First-principles data

## rutile titanium dioxide in P42/mnm, ruthenium substituting for titanium, charge 0, spin 1, about D2h symmetry, nucleus: Ti with 6 O at 1.91 to 1.99 Å, 2.93 Å from the atom with the most spin, mean of 2 alike
PBEsol on HSE06 geometries results
remark: hardly checked against measurements for such a metal
isotropic ⁴⁷Ti hyperfine coupling a: 0.23 MHz
axial ⁴⁷Ti hyperfine coupling b (A∥ = a + 2b): -0.15 MHz